bixbyite Sc2O3, Zr-on-Sc substitution (Zr_Sc), most stable configuration of each charge state by DD-r²SCAN (remark: not checked against measurements) → (+/-) thermodynamic transition level above the valence band edge 5.84 eV, d(E_T − E_V)/dp, +1/-1 level 14 meV/GPa, ∂(E_CBM − ε(+1/-1))/∂P -6 meV/GPa
the gas-phase reaction SbH2(NHtBu) → SbH2(NH2) + Me2C=CH2 by r²SCAN-D4//PBE0-D3(BJ) (remark: not checked against measurements) → reaction enthalpy at 298 K 63.4 kJ mol⁻¹
vacuum-separated Hf0.5Zr0.5O2 (-111) slab containing 5 cation layers and constructed from the monoclinic structure (space group P21/c), alternating planes of hafnium and zirconium, uptake of 1 NH3 per 44 Å² cell on each face by r²SCAN+rVV10 (remark: not checked against measurements; sensitive to the arrangement of H; the k-mesh can miss a band edge) → ionisation energy (mean of both faces) 5.46 eV, E_ea averaged over the two sides 1.30 eV, calculated electronic band gap (counting any surface states) 4.16 eV
β-Si3N4(0001) terminated with 6.0 NH2/nm² and 6.0 NH/nm², etch step (*N)2(*NH)Si(NH2) + HF(g) + NH3(g) → (*N)(*NH)SiF(NH2) + *NH + NH3(g) (HF breaking the Si-N back bond (to *N), with NH3 as the proton's relay), 1.50 nm² supercell by rev-vdW-DF2//r²SCAN+rVV10 (remark: r2SCAN+rVV10 missed its lab check on barriers) → intrinsic activation energy (relative to the adsorbed reactant) 1.67 eV, energy of the TS referenced to the separated reactants 0.51 eV